Simulation summary

Compound; Space group; Case; Functional; Calculated min. direct gap [eV]; measured
InGa3Al2N6; Cm; ε_biax = -1.5% in the (001) plane; HSE06@PBE; 2.832; -
SiAsCl; Ima2; -; HSE06@PBE; 1.843; -
hexagonal-diamond Ge; P6_3/mmc; ε_biax = +3.6% in the (10-10) plane; HSE06; 0.308; -
alpha-cristobalite GeO2; -; ε_biax = -0.8% in the (001) plane; HSE06; 4.962; unstrained GeO2 (rutile, P42/mnm): band gap = 4.6 eV
SnGe4STe4; R3m; -; HSE06; 1.097; -
Sc2InGaN4; P2/m; -; GW (G₀W₀@PBE); 3.016; -
HfSnO4; Cmmm; at 2.5 GPa; PBE0@PBE; 5.021; -
ordered Ge0.5Si0.5O2; Cmmm; under +3.38% shear between [001] and [100]; PBE+D3(BJ); 2.597; -
β-CdH2O2; -; -; HSE06@PBE; 3.737; -
LaYO3; P3m1; -; HSEsol; 5.933; -
ordered Ge2.5Si0.5N4; R-3m; ε_biax = +0.75% in the (11-20) plane; HSE06@PBE; 3.134; -
zinc-blende AlP; F-43m; -; GW (G₀W₀@PBEsol); 4.158; smallest direct gap = 3.58 eV (zincblende, 300 K)